- Si(100)-(2×1), with one Cl on each dimer atom, one impact of a neutral 35 eV Ar atom, incident along the normal, on a line that passes 1.91 Å from Si 1.2 Å below the top and 0.14 Å from Si 2.5 Å below the top, slab at 0 K, at the moment of the greatest force on the projectile: PBEsol on r2SCAN geometries (remark: not checked against measurements; one trajectory, not a mean) system potential energy measured from that of the unperturbed target and the free projectile 17.23 eV
- uncovered W(100) substrate, one impact of a neutral 8 eV He atom, incident along the normal, on a line that passes 1.63 Å from W at the top and 1.06 Å from W 1.5 Å below the top, slab at 0 K, at the moment of the greatest force on the projectile: PBEsol on r2SCAN geometries (remark: not checked against measurements; one trajectory, not a mean) system potential energy measured from that of the unperturbed target and the free projectile 6.41 eV
- uncovered Cu(111) substrate, one impact of a neutral 5 eV O atom, at normal incidence, aiming point 0.1 Å from the highest Cu atom, line of incidence 0.10 Å from surface Cu and 1.36 Å from Cu at a depth of 2.1 Å, substrate at 0 K, when the force on the projectile peaks: r2SCAN+rVV10 on r2SCAN geometries (remark: not checked against measurements; one trajectory, not a mean) system potential energy measured from that of the unperturbed target and the free projectile 3.74 eV
- (0001) graphite surface, one impact of a neutral 48 eV Ar atom, incident along the normal, aimed at a point 0.1 Å from the middle of the widest gap between the top atoms, on a line that passes 1.32 Å from C at the top and 1.36 Å from C at the top, slab at 0 K, at the moment of the greatest force on the projectile: r²SCAN (remark: not checked against measurements; one trajectory, not a mean) system potential energy measured from that of the unperturbed target and the free projectile 22.14 eV
- a-SiO₂ (free OH areal density 1.4 nm⁻²), one impact of a neutral 50 eV Ar atom, incident at 75° from the normal, on a line that passes 1.57 Å from O 0.6 Å below the top and 1.87 Å from O 0.4 Å below the top, slab at 0 K, at the moment of the greatest force on the projectile: RPBE on r2SCAN geometries (remark: not checked against measurements; one trajectory, not a mean; a learned potential made the glass) system potential energy measured from that of the unperturbed target and the free projectile 5.69 eV
- uncovered Pt(111) substrate, one impact of a neutral 6.8 eV Xe atom, θ_i = 45° from the normal, impact parameters b_1 = 0.70 Å and b_2 = 1.57 Å (both top-layer Pt), T_s = 0 K, at F_max on the projectile: r²SCAN (remark: not checked against measurements; one trajectory, not a mean) system potential energy measured from that of the unperturbed target and the free projectile 3.39 eV
- bare monoclinic HfO2(-111), one impact of a neutral 25 eV H atom, incident along the normal, aimed at a point 0.1 Å from the highest Hf atom, on a line that passes 1.69 Å from O at the top and 0.10 Å from Hf 0.9 Å below the top, slab at 0 K, at the moment of the greatest force on the projectile: PBEsol on r2SCAN geometries (remark: not checked against measurements; one trajectory, not a mean) system potential energy measured from that of the unperturbed target and the free projectile 24.17 eV
- single layer of MoS₂, one impact of a neutral 15 eV Ar atom, incident along the normal, aimed at a point 0.1 Å from the highest Mo atom, on a line that passes 1.77 Å from S at the top and 1.80 Å from S at the top, slab at 0 K, at the moment of the greatest force on the projectile: r²SCAN (remark: not checked against measurements; one trajectory, not a mean) system potential energy measured from that of the unperturbed target and the free projectile 9.02 eV